Computed values

compound & space group & theory & energy of formation [eV/atom] \\
\hline
C4H13Na5O16P2 & C2/c & r2SCAN+rVV10 & -1.5 \\
AcC2 & I4/mmm & DFT-r2SCAN & -0.3 \\
BaGeAs2 & C2/c & r2SCAN+rVV10 & -0.7 \\
Sc3Zr2Co2 & C2/m & DFT-r2SCAN & -0.1 \\
Ta6MnAl6 & R-3m & DFT-r2SCAN & -0.3 \\
Rb3LiHg2F9 & P-3m1 & DFT-r2SCAN & -2.3 \\
NbWB2 & Pmc21 & DFT-r2SCAN & -0.6 \\
Li2CuBr4 & C2/m & r2SCAN+U & -1.2 \\
Na2CrMoO4 & P2/m & r2SCAN+U & -2.1 \\
Cs3NaCr2O8 & P-3m1 & DFT-r2SCAN & -2.1 \\
CaHfCu10 & Pmmm & DFT-r2SCAN & -0.1 \\
Na2YNpSe4 & P2/m & r2SCAN+rVV10 & -1.9 \\
Tl3Cr2Cl9 & P63/mmc & r2SCAN+U+rVV10 & -1.4 \\
HoIn3 & Pm-3m & DFT-r2SCAN & -0.5 \\
SrLaPt2 & Amm2 & DFT-r2SCAN & -1.1 \\
Y2Co15Ni2 & R-3m & DFT-r2SCAN & -0.1 \\
RbNiMnS3 & P21/m & DFT-r2SCAN & -0.9 \\
Y5RuRh2 & Pbam & DFT-r2SCAN & -0.6 \\
PtIn4Ga & I41/amd & DFT-r2SCAN & -0.3 \\
V4MnFe & C2/m & DFT-r2SCAN & -0.1 \\
Fe2WAl & P4/mmm & DFT-r2SCAN & 0.0 \\
La2Ni16Ga & R3m & DFT-r2SCAN & -0.2 \\
C18H22I2N2O7 & C2 & r2SCAN+rVV10 & -0.4 \\
YGaAl & Pnma & DFT-r2SCAN & -0.7 \\
Cs3SrCr2Cl9 & C2 & r2SCAN+U+rVV10 & -2.1 \\
Y3FeTe & P21/m & r2SCAN+rVV10 & -0.6 \\
CaNiCuGe2 & I-4m2 & DFT-r2SCAN & -0.5 \\
Ca2Ir4ZnP3 & P-4m2 & DFT-r2SCAN & -0.8 \\
LaMgCu2 & P63/mmc & DFT-r2SCAN & -0.1 \\
Sr2PdCuSb2 & P-6m2 & r2SCAN+rVV10 & -0.9 \\
CaPd2In & P63/mmc & DFT-r2SCAN & -0.7 \\
Sr2CrO3Cl & P4/nmm & r2SCAN+U & -2.8 \\